formula & case & functional & remark & homogeneous-switching coercive field from the path's steepest slope, forward [MV/cm] & backward intrinsic coercive field (maximum-slope estimate from the switching path) [MV/cm] \\
\hline
Ba-doped polar orthorhombic HfO2 (Pca2₁) with Ba on 3.12% of cation sites and charge-compensating vacancies on 1.56% of O sites & (001) epitaxial film, biaxial strain of +1%, alloy modelled by one Hf31BaO63 SQS, spatially uniform switching by oxygen transit through the metal planes, via Pbcm & r²SCAN+rVV10 & this method missed its lab check; real films switch at far lower fields & 18.7 & 17.8 \\
wurtzite-type AlN with magnesium substituted on 25% and tantalum on 12.5% of the cation sites & uniform switching path through layered-hexagonal, (0001) film, ε_biax = -1%, one quasirandom Al30Mg12Ta6N48 cell & r²SCAN+rVV10 & this method missed its lab check; real films switch at far lower fields & 27.3 & 25.6 \\
wurtzite GaN doped with 16.7% Sc on the cation sites & zero stress, single Ga40Sc8N48 SQS, homogeneous polarization switching via the nonpolar h-BN-like phase & DFT-PBEsol & the same calculation in r2SCAN+rVV10 missed its lab check; real films switch at far lower fields & 28.9 & 28.9 \\
La/Nb co-substituted Pca2₁ ZrO2 (La on 6.25% of cation sites, Nb on 6.25% of cation sites) & zero pressure, single Zr28La2Nb2O64 SQS realization, uniform (no nucleation or domain walls) switching via Pbcm with through-plane O displacement past the cations & r²SCAN+rVV10 & this method missed its lab check; real films switch at far lower fields & 13.1 & 12.6 \\
wurtzite AlN doped with 8.33% Er on the cation sites & zero stress, single Al44Er4N48 SQS, homogeneous polarization switching via the nonpolar h-BN-like phase & DFT-PBEsol & the same calculation in r2SCAN+rVV10 missed its lab check; real films switch at far lower fields & 24.4 & 24.4 \\
polar orthorhombic (Pca21) ZrO2 with Ge on 6.25% of the cation sites & uniform switching through the tetragonal structure, (001) film, ε_biax = +1%, one quasirandom Zr30Ge2O64 cell & DFT-PBEsol & the same calculation in r2SCAN+rVV10 missed its lab check; the tetragonal structure is distorted; real films switch at far lower fields & 7.5 & 7.5 \\
Gd/Ta co-substituted Pca2₁ HfO2 (Gd on 3.12% of cation sites, Ta on 3.12% of cation sites) & no applied stress, Hf30GdTaO64 quasirandom supercell (one configuration), homogeneous reversal via polar-spacer layer interchange & DFT-PBEsol & the same calculation in r2SCAN+rVV10 missed its lab check; another path to the same state is lower; real films switch at far lower fields & 15.1 & 15.7 \\
Y-doped polar orthorhombic Hf0.5Zr0.5O2 (Pca2₁) with Y on 6.25% of cation sites and charge-compensating vacancies on 1.56% of O sites & (111) epitaxial film, biaxial strain of -3%, alloy modelled by one Hf15Zr15Y2O63 SQS, spatially uniform switching where the spacer layers turn polar and the polar layers turn into spacers & DFT-PBEsol & the same calculation in r2SCAN+rVV10 missed its lab check; real films switch at far lower fields & 8.8 & 5.4 \\
polar orthorhombic (Pca21) ZrO2 with Ti on 6.25% of the cation sites & (001) epitaxial film, biaxial strain of +2%, alloy modelled by one Zr30Ti2O64 SQS, spatially uniform switching where the spacer layers turn polar and the polar layers turn into spacers & r²SCAN+rVV10 & this method missed its lab check; the path passes a structure below both polar states; probably an upper bound; real films switch at far lower fields & 29.6 & 22.4 \\
wurtzite GaN doped with 50% In on the cation sites & zero stress, single Ga24In24N48 SQS, homogeneous polarization switching via the nonpolar h-BN-like phase & DFT (LDA) & the same calculation in r2SCAN+rVV10 missed its lab check; real films switch at far lower fields & 34.5 & 34.3 \\
wurtzite GaN with Zn on 16.7% of the cation sites and Zr on 16.7% of the cation sites & stress-free, one quasi-random Ga32Zn8Zr8N48 cell, uniform polarization reversal through the layered hexagonal structure & DFT-PBEsol & the same calculation in r2SCAN+rVV10 missed its lab check; real films switch at far lower fields & 22.3 & 23.3 \\
wurtzite Al0.83Sc0.17N doped with 50% Ga on the cation sites & zero stress, single Ga24Al16Sc8N48 SQS, homogeneous polarization switching via the nonpolar h-BN-like phase & DFT (r2SCAN) & the same calculation in r2SCAN+rVV10 missed its lab check; real films switch at far lower fields & 31.3 & 30.9 \\